Computed values

At the SevenNet-l3i5+D3(BJ) (machine-learned potential) level, HfS$_6$SnZr (space group R3, No. 146) shows an elastic tensor component C$_{44}$ of 14.61 GPa and a ν$_{VRH}$ of 0.259.
According to r2SCAN+D3(BJ)-ATM, an atomically thin sheet of Pt$_3$Se$_4$Te$_2$ (space group Cm, No. 8) (1-layer-thick film) (remark: doubtful) has a valence band maximum below the vacuum level of 5.15 eV.
According to HSE03, the neutral oxygen self-interstitial (O$_\text{i}$) in Ba$_6$N$_6$OOs$_2$ (space group R$\bar{3}$, No. 148) (30-atom host supercell) has a net spin magnetisation per cell of 4.006 Bohr magnetons and a max. atomic spin moment m$_s$ of 0.425 Bohr magnetons.
At the HSE06 level, a neutral Si vacancy (8-fold site) in Hf5Si4 (space group P-31m) (54-atom cell) shows a density of electronic states g(E) within roughly 0.4 eV on either side of the Fermi level of 0.356 states/eV per atom.
At the HSE06 level, a germanium substitutional on antimony (GeSb) (site 4 of 6) in Al$_3$GaIn$_2$Sb$_6$ (space group Pm, No. 6) (1 out of 24) shows a calculated width of the largest electronic gap close to E$_F$ of 0.996 eV and a calculated energy separation between the highest filled and lowest empty states of 0.000 eV.
At the HSE06 level, Se substituting for Te (site 1 of 2) in BaCu2Te2 (space group Pnma) (1 in 16) shows a calculated width of the largest electronic gap close to E$_F$ of 1.309 eV and a calculated energy separation between the highest filled and lowest empty states of 1.309 eV.
At the HISS level, an Al$_4$Ge$_2$RhY$_2$(100) slab (space group I4/mmm, No. 139) (4.2 Å thick) (remark: doubtful: it includes the strain energy of another functional's geometry) shows a surface energy γ of 1.48 J/m^2.
At the HSE06 level, a (100) film of IrB (about 8 Å thick, with Co for the outermost Ir) shows a magnetic moment of 0.25 μB per atom.
At the mBEEF level, C$_5$Ta$_4$ (space group I4/m, No. 87) shows a density of electronic states g(E) within roughly 0.4 eV on either side of the Fermi level of 0.335 states/eV per atom.
At the r2SCAN+D3(BJ) level, V substituting for S in CaSO4 (space group P6422) (1 in 6) shows an energy of substitution of 0.01 eV.
According to rVV10, a palladium substitutional on platinum (PdPt) (next to 6 Te) in mitrofanovite Pt$_3$Te$_4$ (Pd doping level: 8.33%) has a density of electronic states g(E) within roughly 0.4 eV on either side of the Fermi level of 0.399 states/eV per atom.
At the PBEsol level, LiPdScSn (space group F$\bar{4}$3m, No. 216) (remark: without LO-TO splitting) shows a highest optical phonon frequency at Γ of 371 cm⁻¹.
At the PBEsol level, a thin (100)-oriented layer of BiIn$_2$Sr (ca. 10 Å thick, in the ordered crystal's own setting, outermost In sites occupied by Ga) shows a density of electronic states g(E) within roughly 0.2 eV on either side of the Fermi level of 0.368 states/eV per atom.
At the HSE06 level, the (110) surface of Zr5In3 (space group Fmmm) (5.1 Å film) (remark: doubtful: it includes the strain energy of another functional's geometry) shows a surface energy γ of 1.42 J/m^2.
According to PET-OMat-S (machine-learned potential), Co$_2$Ge$_2$Pd (space group P4/mbm, No. 127) has a min. optical phonon freq. at Γ (imag. as negative) of 49.61 cm⁻¹.
According to r2SCAN, an AgAuCuPd(110) slab (space group P4mm, No. 99) (6.1 Å thick) (remark: doubtful) has a density of electronic states g(E) within roughly 0.2 eV on either side of the Fermi level of 0.291 states/eV per atom.
According to r2SCAN, a NiSc$_6$Zn$_5$(010) slab (space group Cmmm, No. 65) (6.9 Å thick) has a density of electronic states g(E) within roughly 0.2 eV on either side of the Fermi level of 1.030 states/eV per atom.
According to MACE-MPA-0 (machine-learned potential), Pt2Ni5 (space group C2/m) has a volume of 12.4 Å3/atom.
At the PBEsol level, a neutral bismuth vacancy (VBi) (5-fold site) in Ba$_2$Bi$_5$Ge (space group I4mm, No. 107) (relative to the pure elements, supercell of 32 atoms) shows an E$_f$ of 0.77 eV.
At the HSE06 level, an indium substitutional on palladium (InPd) (site 4 of 5) in FePd$_{14}$Ta (space group P4/mmm, No. 123) (1 out of 28) shows a density of electronic states g(E) within roughly 0.4 eV on either side of the Fermi level of 0.452 states/eV per atom, a spin polarization near E$_F$ of -16.30 %, a net spin magnetisation per cell of 8.889 Bohr magnetons and a max. atomic spin moment m$_s$ of 3.828 Bohr magnetons.
According to BLYP, the (110) surface of WTiO4 (space group Pmc21) (3.6 Å film) (remark: doubtful: it includes the strain energy of another functional's geometry) has a surface energy γ of 0.34 J/m^2.
At the r2SCAN+D3(BJ) level, an atomically thin sheet of Nb$_2$PtSe$_6$ (space group C2/m, No. 12) (2-layer stack) shows an E$_{vac}$ − E$_F$ of 5.23 eV.
At the PBEsol level, a tungsten substitutional on vanadium (W$_\text{V}$) in A15 CoV$_3$ (1 out of 24) shows a density of electronic states g(E) within roughly 0.4 eV on either side of the Fermi level of 1.079 states/eV per atom.
According to PET-MAD-S 1.6 (machine-learned potential), CaY2Te3 (space group Immm) has a volume of 30.2 Å3/atom.